ωB97M-V/SMD//B3LYP-D4 predicts that the second transition state for Ge–O bond cleavage in the GeO cluster model Ge(OH)-OGeOH by HF and H3O⁺ in aqueous solution (3 further explicit waters, etchant at 1 mol/L, its parts already together, associative path; at this point: Ge-F forms, Ge-O breaks and H transfer) has a Ge-O Wiberg bond order (bond to the leaving group) of 0.81, an intrinsic atomic orbital charge on the central Ge of 0.90 e, an intrinsic atomic orbital charge on the leaving O of -0.91 e and a Ge-F Wiberg bond order (forming bond) of 0.24. r²SCAN+rVV10 gives one Ar atom in HfAl2O5 with an amorphous structure (remark: not checked against measurements; a learned potential made the glass; in some cells counted from a lower form of the glass, or the top is approximate, as no saddle converged, or one of the path's saddles is unconfirmed, so the barrier may be too low, or a lower path may be missing) a barrier to diffusion (highest point of the easiest path through the glass, relative to the lowest site, median over 5 cells) of 3.79 eV and a barrier to diffusion with zero-point energy (highest point of the easiest path through the glass, relative to the lowest site, median over 5 cells) of 3.79 eV. ωB97X-D3(BJ) predicts that gaseous V(OH)(OEt)3⁺ (singlet, cation of: triethoxo(hydroxo)vanadium) has a zero-point energy of 6.171 eV. r2SCAN meta-GGA gives an O atom (bonded to 1 Ga and 3 Zn; 2.94 Å from the defect) at interstitial H (charge -1; as H on metal; nearest metals Zn at 1.6 Å, Zn at 1.7 Å, Zn at 2.9 Å, Zn at 3.1 Å and Ga at 3.2 Å) in amorphous gallium zinc oxide with an atomic Ga:Zn ratio of 1:2 (remark: such values missed their lab check; a learned potential made the glass; usually not the lowest form at this charge) a quadrupole coupling C_Q of ¹⁷O of 3.00 MHz and a field-gradient asymmetry η of 0.30. DFT (PBEsol) predicts that non-polar orthorhombic (Pbcn) HfO2 with Si on 3.12% of the cation sites and Ti on 3.12% of the cation sites (stress-free, one quasi-random Hf30SiTiO64 cell) (remark: not checked against measurements) has a shortest edge of the pseudocubic cell of 4.878 Å, a middle edge of the pseudocubic cell of 5.159 Å and a longest edge of the pseudocubic cell of 5.671 Å. PBEsol on HSE06 geometries gives the point defect Sc_{Sn} in cassiterite (tin dioxide) (charge 0, spin 1/2, about Cs symmetry, nucleus: Sn with 6 O at 2.06 to 2.08 Å, 4.8 Å from the atom with the most spin, mean of 2 alike) (remark: the isotropic part lacks core polarization) an isotropic ¹¹⁹Sn hyperfine coupling a of 24.5 MHz and an axial ¹¹⁹Sn hyperfine coupling b (A∥ = a + 2b) of -0.15 MHz. PBE0-D3(BJ)//ωB97X-D3(BJ) gives the gas-phase protolysis Sc(Me-amd)Cp2 + N2H4 → Sc(Me-amd)(NH2NH)Cp + CpH (Me-amd: N,N'-dimethylacetamidinate) (remark: the same calculation in ωB97M-V missed its lab check on activation energies) an activation enthalpy at 298 K (from separated reactants, singlet path) of 81.9 kJ/mol. r2SCAN meta-GGA gives an H atom (neighbours Zn at 1.72 Å (which has 3 O), Zn at 1.75 Å (3 O); nearest O at 2.71 and 2.80 Å) at an O vacancy holding two H (charge 0; as two H on metals; the missing O was bonded to 1 Ga and 3 Zn; nearest metals Zn at 1.7 Å, Zn at 2.0 Å, Ga at 2.3 Å, Zn at 2.9 Å and Ga at 3.2 Å) in amorphous In-Ga-Zn oxide (In:Ga:Zn = 1:3:2) (remark: such values missed their lab check, which had only other elements; a learned potential made the glass) a quadrupole coupling C_Q of ²H of -0.038 MHz and a field-gradient asymmetry η of 0.88.